When the sodium chromium hafnium telluride NaCrHfTe4 [Cm] (spins antiparallel between neighbouring (110) planes) is calculated with r2SCAN, the magnetic moment is 0.00 μB per atom.